Simulation summary

Within HSE06, Mg on Si's site next to interstitial F in alpha-quartz SiO2 (P3221) (charge -2, spin 1/2, about C1 symmetry) is found to have a net spin on all the F atoms of 0.10 electrons, a net spin on all the Mg atoms of 0.00 electrons, a net spin on all the O atoms of 0.91 electrons and a net spin on all the Si atoms of -0.02 electrons. Within r2SCAN+rVV10, ZrO₂:La,Ta (6.25 and 6.25 cat%, respectively) in the monoclinic P21/c phase (zero pressure, one Zr₂₈La₂Ta₂O₆₄ SQS) is found to have a density of 6.164 g/cm³ and an effective polar phonon frequency of 331 cm-1. Within HSE06, an O atom (bonded to 2 Si at 1.63 to 1.64 Å with an angle of 141°; 1.6 Å from the defect's centre; 0.5 Å into the Si from the interface) at a Si vacancy (charge +1; spin moment 1 μB; 1.0 Å into the Si from the interface) in a stack of SiO₂/Si(110) stack (remark: one small model of the interface; atoms move off their sites) is found to have an intrinsic-atomic-orbital (IAO) charge of O (ground state) of -0.92 e. Within r2SCAN, GaN (P63mc) (wurtzite structure, under a constant hydrostatic pressure of 4 GPa, in tension along [0001], other stresses relaxed, stress and strain counted from the hydrostatic state) (remark: not checked against measurements) is found to have an ideal tensile strength (first peak of the true stress) of 39.5 GPa and an engineering tensile strain at the peak stress of 15 %. Within B2GP-PLYP-D3(BJ)//ωB97X-D3(BJ), electron-impact cracking of PBr₃ gas to PBr₂⁺ + Br + 2e⁻ (remark: not checked against measurements) is found to have a thermochemical threshold energy at 0 K of 10.92 eV. Within r2SCAN+rVV10, the reaction Ru(dmbd)(CO)3 → Ru(dmbd)(CO)2* + CO* (Ru(dmbd)(CO)3 = tricarbonyl(2,3-dimethylbutadiene)ruthenium) at a full inhibitor layer of acetylacetone (enol) (bound by Hacac → C5H7O2* + ½ H2; 2.7 per nm²) on bare copper(111) (surface cell area 1.48 nm²) (remark: the inhibitors move aside, over an unknown barrier) is found to have a Bader charge of the reacting Cu atom at the transition state of 0.08 e, a Bader charge of the reacting Ru atom at the transition state of 0.67 e and a Bader charge of the reacting C atom at the transition state of 0.66 e. Within HSE06, an N-Ga3 dangling bond near the polar Al₀.₂₅Ga₀.₇₅N/Si₃N₄ interfaces (0.9 Å into the Al0.25Ga0.75N from interface 2, the N face, (000-1), of Al0.25Ga0.75N against Si3N4, total charge 0, reaction: N• + H2 → N-H + H) (remark: one path at one site in one model; the released atom ends up bonded, not free; not checked against measurements) is found to have an energy of the transition state relative to the neutral dangling bond alone and H2 in the gas of 0.84 eV, an energy of the final state relative to the neutral dangling bond alone and H2 in the gas of -0.34 eV and a reaction energy from separated reactants to separated products of -0.20 eV. Within RPBE on rescaled rev-vdW-DF2 geometries, a single molybdenum solute atom on a substitutional site 0.3 Å below the (101̄1) surface of ruthenium (remark: the same calculation in rev-vdW-DF2 missed its lab check on pure metals) is found to have a substitution energy (Mo taken from solid Mo, Ru returned to solid Ru) of -0.06 eV and a segregation energy (from the like site 4.4 Å deep, negative if this site is favored) of 0.20 eV. Within transition-state theory on r2SCAN+rVV10, the reaction C2H2N3* + H2 → triazole + H* at a full inhibitor layer of 1,2,4-triazole (bound by triazole + NH2* → C2H2N3* + NH3; 3.4 per nm²) on NH₂/NH-terminated amorphous Si₃N₄ (4.3 NH₂/nm², 4.3 NH/nm²) (1.16 nm² supercell, gas pressure 10 Pa) (remark: this method missed its lab check on layers' densities and losses; its edge-sharing tetrahedra may be unusually reactive; one patch of a glass that a learned potential made; the loss may only thin the layer; the slab has a lower form) is found to have a log10 of the net rate per site in s⁻¹, ignoring competing reactions (150 °C) of -31.3, a log10 of the net rate per site in s⁻¹, ignoring competing reactions (250 °C) of -24.5, a log10 of the net rate per site in s⁻¹, ignoring competing reactions (350 °C) of -19.8 and a log10 of the net rate per site in s⁻¹, ignoring competing reactions (450 °C) of -16.4. An In atom (neighbours O at 1.99, 2.05, 2.10 and 2.14 Å; nearest metal In at 3.16 Å; 4.4 Å from the defect) at an O vacancy (charge +1; the missing O was bonded to 2 In and 2 Zn; nearest metals In at 2.2 Å, Zn at 2.4 Å, In at 2.5 Å, Zn at 2.6 Å and Ga at 3.7 Å) in low-density amorphous InGaZnO₄ (5.24 g/cm³) was studied in r2SCAN (remark: not checked against measurements; a learned potential made the glass; this method's Ga and In couplings were 30 to 70% too small in two measured radicals; the isotropic part lacks core polarization; this form is never the stable one in HSE06), where its isotropic ¹¹⁵In hyperfine coupling equals 83.9 MHz, its principal ¹¹⁵In hyperfine value (smallest in size) equals 81.2 MHz, its principal ¹¹⁵In hyperfine value (middle in size) equals 81.8 MHz and its principal ¹¹⁵In hyperfine value (largest in size) equals 88.7 MHz. The reaction O(surface) + 2 HBr(g) → 2 Br(surface) + H2O(g) on initially adsorbate-free β-Ga₂O₃(010) surface in a rearranged configuration, with O atoms replaced at an areal density of 0.7 nm⁻², each by 2 Br (1.37 nm² supercell) was studied in HSE06//r2SCAN+rVV10 (remark: not checked against measurements; a rebuilt layer, which a real surface needn't reach), where its mean reaction energy (from zero up to this coverage) equals -3.11 eV. The reaction O-H* + AlMe3 → O-AlMe2* + CH4 (AlMe3 = trimethylaluminium) at a full inhibitor layer of acetic acid (bound by AcOH + OH* → C2H3O2* + H2O; 5.4 per nm²), less one molecule per cell, on a-Al₂O₃ with a surface OH coverage of 7.2 per nm² (surface cell area 1.11 nm²) was studied in ωB97M-V//r2SCAN+rVV10 (remark: not checked against measurements; one patch of a glass that a learned potential made; the reference layer relaxed to a lower form; the slab has a lower form), where its reaction energy (from the separated reactants to the adsorbed products) equals -2.30 eV and its reaction energy (from the separated reactants to the separated products) equals -2.15 eV.